First-principles data

Formula & System & Theory & Remark & Workfunction [eV] \\
\hline
Sn2Se3Te & free-standing 2D crystal & PBE+D3(BJ) & doubtful & 5.15 \\